{"compound": "O vacancy with added NH near the interface of amorphous Al2O3 on amorphous InGaZnO4", "system": "in the amorphous InGaZnO4, 6.4 Å away from interface 1", "method": "DFT-r2SCAN", "remark": "one site in one model; one charge is only metastable; the glass itself may hold the carrier; the passivant doesn't stay bonded at the defect; includes a wider rearrangement of the stack; an unsure charge correction; its depth differs with its charge; the same calculation in HSE06 missed its lab check", "+4/+3 CTL referenced to the VBM of amorphous InGaZnO4 [eV]": 1.53}
{"compound": "an O vacancy with 2 N in place of 2 O beside it near the interface of amorphous SiO2 on amorphous InGaZnO4", "system": "0.3 Å into the amorphous SiO2 from interface 1", "method": "HISS", "remark": "one site in one model; involves a charge at which two N have bonded as N2 or its anion; the defect moves or rebonds away from this site; includes a wider rearrangement of the stack; an unsure charge correction; the same calculation in HSE06 missed its lab check", "+6/+4 CTL referenced to the VBM of amorphous InGaZnO4 [eV]": 1.29, "+4/0 CTL referenced to the VBM of amorphous InGaZnO4 [eV]": 2.61}
{"compound": "substitutional Al on an Ga site with added F near the amorphous HfO2/amorphous InGaZnO4 interface", "system": "in the amorphous InGaZnO4, 1.0 Å away from interface 1", "method": "HISS", "remark": "one site in one model; a metastable level in HSE06; the glass itself may hold the carrier; the passivant doesn't stay bonded at the defect; includes a wider rearrangement of the stack; involves a charge at which the stack's own anions bond to each other; the same calculation in HSE06 missed its lab check", "+1/0 CTL referenced to the VBM of amorphous InGaZnO4 [eV]": 2.97}